Simulation summary

compound; symmetry; case; theory; remark; result
alpha-quartz silicon(IV) oxide; P3221; complex of substitutional nitrogen on the oxygen site and substitutional sulfur on the oxygen site (NO–SO), energetically preferred configuration in each charge state; r2SCAN; "the supercell may bias an open shell's anisotropy; not checked against measurements"; "slope of the defect formation energy versus biaxial strain in the (001) plane (tensile positive) for charge state 0 -102 meV/%; lowest slope of formation energy vs. tensile strain among defect orientations, uniaxial stress along [100], charge 0 -60 meV/%; highest slope of formation energy vs. tensile strain among defect orientations, uniaxial stress along [100], charge 0 -33 meV/%"
rhombohedral lanthanum aluminum oxide; -; complex of substitutional calcium on the lanthanum site and substitutional fluorine on the oxygen site (CaLa–FO), energetically preferred configuration in each charge state; HSEsol; "rough, as the host's stress is far from linear; the supercell may bias an open shell's anisotropy; depends on the cell's size; not checked against measurements"; "slope of defect formation energy vs. (001) biaxial tensile strain, charge state +1, Fermi level at VBM 237 meV/%; strain derivative of the defect formation energy for uniaxial stress along [100] (tensile strain positive), charge state +1, E_F at the VBM, minimum over defect orientations 13 meV/%; max ∂E_form/∂ε for [100] uniaxial stress, tension positive, maximum taken over orientations, charge state q = +1, ε_F = VBM 101 meV/%"
monoclinic hafnium dioxide; -; complex of substitutional sulfur on the oxygen site and substitutional tungsten on the hafnium site (SO–WHf), energetically preferred configuration in each charge state; r2SCAN; "the supercell may bias an open shell's anisotropy; not checked against measurements"; "slope of the defect formation energy versus biaxial strain in the (001) plane (tensile positive) for charge state 0 -235 meV/%; strain derivative of the defect formation energy under uniaxial tension along [100], charge state 0 -14 meV/%"